Compound	Symmetry	Case	Theory	Remark	Result
Ti(NMe2)4 adsorbed on bare β-Si3N4(0001)	-	coverage 0.67 per nm², intact	RPBE-D3//r²SCAN+rVV10	not checked against measurements; the surface is metastable, as it has a lower form; at best metastable, as a reacted form is lower in r2SCAN+rVV10	electronic adsorption energy ΔE_ads, exothermic negative -5.01 eV
amorphous Ga2O3	-	O atom (bonded to 3 Ga; 3.10 Å from the defect) at an O vacancy with one H 2.3 Å away (charge -1; as H on metal; the missing O was bonded to 3 Ga; the metals nearest to the vacant site are Ga at 1.0 Å, Ga at 1.7 Å, Ga at 3.0 Å, Ga at 3.5 Å and Ga at 3.6 Å)	r²SCAN	such values missed their lab check; a learned potential made the glass; metals trap two of the electrons; includes a lasting rearrangement of the glass	¹⁷O NMR quadrupolar coupling parameter C_Q 5.26 MHz; electric-field-gradient (EFG) asymmetry η 0.29
dissociation of adsorbed HCOOH to adsorbed HCO and OH on the Mo(321) surface with C6H6 preadsorbed at a coverage of 1.2 nm⁻²	-	1.67 nm² cell	rev-vdW-DF2	this method missed its lab check on clean surfaces' barriers	Ea from the adsorbed reactant 0.24 eV; Ea of the reverse step, with the products adsorbed apart as the reference 1.93 eV
H-terminated 4H-SiC(000-1) (one H per surface C atom)	-	etch step (*Si)CH3 + H(g) → *Si• + CH4(g) (H• breaking the last C-Si back bond, from the C side; once the site has reacted with 2 H2), 0.98 nm² cell	transition-state theory on HSE06-D3(BJ)//r²SCAN+rVV10	this method missed its lab check on barriers; a lower path may exist; on the hexagonally stacked one of this polytype's two terraces; semilocal DFT tends to lower or remove radicals' barriers	log10 of the reaction rate per free site in s⁻¹ from the gas phase at 1 Torr and 25 °C -0.3; log10 of the reaction rate per free site in s⁻¹ from the gas phase at 1 Torr and 250 °C 2.1; log10 of the reaction rate per free site in s⁻¹ from the gas phase at 1 Torr and 600 °C 3.5
wurtzite gallium nitride	P6_3mc, #186	defect pair of a substitutional cadmium impurity at the gallium site and a substitutional magnesium impurity at the gallium site, charge 0, spin 1, about Cs symmetry, nucleus: Ga with 4 N at 1.90 to 1.95 Å, 3.98 Å from the atom with the most spin, mean of 2 alike	HSE	-	nuclear quadrupole coupling constant (NQCC) of gallium-69 16.8 MHz; EFG asymmetry (Vxx − Vyy)/Vzz 0.82; net unpaired spin inside the atomic Voronoi polyhedron -0.006 electrons; l = 0 projected spin population in the atom's PAW sphere -0.005 electrons; p-projected spin magnetization within the atom's PAW sphere -0.008 electrons; d-orbital spin population in the atom's PAW sphere 0.009 electrons
H-covered Si(100)-(2×1) at 1 ML (one H per dimer atom)	-	reaction Si-H* + Sb(NMe2)3 → Si-Sb(NMe2)2* + HNMe2 (ligand exchange on a hydrogen-ended surface), 1.18 nm² cell	r²SCAN+rVV10	not checked against measurements	ΔE_ads before reaction (negative if bound) -0.61 eV; net reaction energy including product desorption, from separated reactants to separated products -0.67 eV; product-complex energy relative to the separated reactants (products adsorbed, not yet desorbed) -0.56 eV
rhombohedral barium titanate	R3m, #160	substitutional gold impurity at the barium site	r²SCAN with HSE06 band edges	spin-orbit coupling matters here, and is left out; less sure for a partly filled d or f shell; the host's gap is unsure; this method missed its lab check	trap level Et − Ev (+/-) 1.91 eV; trap depth Ec − Et (+/-) 2.05 eV
AlCl3 adsorbed on Al/Co-terminated CoAl(110) precovered with 6.6 CO per nm²	-	0.91 nm² cell	rev-vdW-DF2	this method missed its lab check on clean surfaces; the layer rearranges into a higher form than its reference, and a lower one may exist	adsorbate binding energy (negative = attractive) -1.36 eV
AlCl3 on Ni(111)	-	-	optB88-vdW//rev-vdW-DF2	the same calculation in rev-vdW-DF2 missed its lab check; some starts fell apart, so it may be short-lived	adsorbate binding energy (negative = attractive) -1.85 eV; formation energy with Al(s), HCl(g) and H2(g) as reference states -5.13 eV
product complex of the gas-phase ligand exchange Cu(iPr-amd) + SiH(CH3)3 → CuH + Si(CH3)3(N(C(CH3)(NCH(CH3)2))(CH(CH3)2))	-	singlet; iPr-amd: N,N'-diisopropylacetamidinate	PBE0-D3(BJ)//ωB97X-D3(BJ)	not checked against measurements	enthalpy relative to the separated reactants at 298 K -128.9 kJ mol⁻¹
In_Hf defect near the interface between amorphous HfO2 and the amorphous In3GaZn2O8 beneath it	-	2.1 Å into the amorphous HfO2 from interface 1, at a site bonded to 8 O	TASK	one site in one model; involves a charge at which the stack's own anions bond to each other; the same calculation in HSE06 missed its lab check	effective Hubbard correlation energy U of the defect at charge 0 -0.33 eV
Si_Se defect in a free-standing 1T-SnSe2 monolayer	-	-	HSE	the same atoms are lower as another defect; such sites, shapes and spins missed their lab check	total spin moment, charge state -2 0.0 μB; d_min(Si–Sn) in charge state -2 2.67 Å; Bader partial charge on the Si atom, cell charge -2 0.07 e
2H-molybdenum disulfide	P6_3/mmc, #194	defect pair of a substitutional fluorine impurity at the sulfur site and a substitutional niobium impurity at the molybdenum site, 2H polytype, at the measured lattice, charge 0, atom: F with 2 Mo at 2.21 Å, 1 Nb at 2.22 Å and 1 S at 2.82 Å, part of the defect	PBEsol ΔSCF on r²SCAN geometries	such values missed their lab check, which had only other elements	ΔEB(F 1s) relative to F_S (q = -1) 2.17 eV
HfF4(100)	-	reaction Hf* + 4 F* + H2O(g) → Hf vacancy + HfF3(OH)(g) + HF(g) at a top Hf atom (originally bonded to 6 F), 1.52 nm² cell	rev-vdW-DF2//r²SCAN+rVV10	r2SCAN+rVV10 missed its lab check on which materials etch	overall ΔE per removed atom 3.17 eV
cubic Y2O3	Ia-3	F on O's site next to N on O's site, charge -1, spin 1/2, about C1 symmetry, nucleus: Y with 5 O at 2.23 to 2.36 Å and 1 F at 2.32 Å, with the most spin	PBEsol on HSE06 geometries	this charge is never the stable one	net unpaired spin inside the atomic Voronoi polyhedron 0.131 electrons
hexagonal boron nitride	-	defect pair of a substitutional aluminum impurity at the boron site and a substitutional beryllium impurity at the boron site, at the measured lattice, charge 0, spin 1/2, about C1 symmetry, nucleus: N with 2 B at 1.41 Å and 1 Be at 1.55 Å, 2.55 Å from the atom with the most spin	r²SCAN on HSE06 geometries	-	e²Qq/h (¹⁴N) -1.78 MHz; net unpaired spin inside the atomic Voronoi polyhedron 0.070 electrons
amorphous In-Ga-Zn oxide (In:Ga:Zn = 3:1:1)	-	Zn atom (neighbours O at 1.85, 1.86, 2.06 and 2.41 Å; nearest metal In at 2.87 Å; 2.63 Å from the defect) at an O vacancy (charge +2; the missing O was bonded to 2 In and 2 Zn; nearest metals Zn at 2.2 Å, In at 2.5 Å, Zn at 2.6 Å, In at 2.7 Å and Zn at 3.6 Å)	HSE06 ΔSCF on r²SCAN geometries	not checked against measurements; a learned potential made the glass; without the cell's charged background, about 0.2 eV higher per unit of positive charge	XPS chemical shift ΔEb of the Zn 2p level relative to its mean in the defect-free film 0.89 eV
Ge3≡Ge• dangling bond near the Al2O3/Ge(001) interface	-	0.7 Å into the Ge from interface 1, the upper (001) face of Ge against Al2O3, total charge 0, reaction: Ge-H + H2O → Ge-OH + H2	HSE	one path at one site in one model; an end point may not be fully relaxed; the climb out of an intermediate well exceeds this barrier; more than one step, with one saddle converged; not checked against measurements	reverse energy barrier 0.96 eV
a-InGaZnO (In:Ga:Zn = 2:1:3)	-	O atom (neighbours Ga at 1.95 Å (which has 5 O), Zn at 2.11 Å (3 O), In at 2.34 Å (5 O), In at 2.36 Å (6 O), In at 2.46 Å (5 O); 2.1 Å from the defect) at an O vacancy (charge 0; the missing O was bonded to 2 In and 1 Zn; nearest metals Zn at 1.3 Å, In at 2.1 Å, In at 2.2 Å, Ga at 2.9 Å and Ga at 3.0 Å), 1 eV broadening, energy scale calibrated to ZnO's measured peak	r²SCAN with half a core hole	not checked against measurements; a learned potential made the glass	X-ray absorption cross-section σ at O K-edge peak 1 of 4 0.99 Mb; σ_abs at O K-edge peak 2 of 4 0.92 Mb; O K-edge absorption cross section at the 3rd of 4 peaks 0.90 Mb; O K-edge NEXAFS peak height (absolute cross section, 4th of 4 peaks) 0.55 Mb
interstitial O at the coincidence interface of Si-terminated NiSi2(111) with O-terminated α-quartz SiO2(0001)	-	one solute atom per 0.88 nm², matched at 7:4 surface cells, rotated by 19.1°, SiO2 strained by 2.4% and 2.4%	GGA-PBEsol	not checked against measurements; an idealized interface, with no sites tried inside the SiO2; the partner has distorted; may depend strongly on the coverage	segregation energy at the most stable site, relative to an interstitial site in bulk NiSi2 (negative = favourable) -3.37 eV
CHCHCCCH(ads) → C2H2(ads) + CHCC(ads) on mixed-terminated (Co/Si) CoSi2(110)	-	-	rev-vdW-DF2	not checked against measurements; the surface itself rearranges	reaction energy relative to isolated adsorbed species, without coadsorbate interactions 0.16 eV
palladium silicide	P-62m, #189	vacancy-mediated migration of ruthenium, on Pd's site, paired with a vacancy of Pd	r²SCAN	not checked against measurements	binding energy of the solute–vacancy pair (positive values mean binding) 0.10 eV
Al7BN8	Cm, #8	substitutional iridium impurity at the boron site, an ordered alloy	HSE	-	upper limit of the stable charge-state range 2 e
gas-phase ligand exchange between TaCl5 and In(CH3)3 to form Ta(CH3)Cl4 and In(CH3)2Cl	-	-	ωB97X-D3(BJ)	-	r_Ta–C (new bond in product 1) 2.13 Å; Mayer's bond order for the new tantalum-carbon bond in the first-listed product 1.11; Hirshfeld charge of Ta in the first product 0.63 e; In-Cl distance (new bond, second product) 2.36 Å; Mayer bond order between the newly bonded In and Cl atoms in the second product 0.92; q(In) (Hirshfeld, second product) 0.62 e